DFT results

* La4Y8Pd2In3 (I4/mmm): r2SCAN meta-GGA magnetic moment 0.00 μ_B/atom
* CaHfO3 (R-3, #148): r2SCANh magnetic moment 0.00 μ_B/atom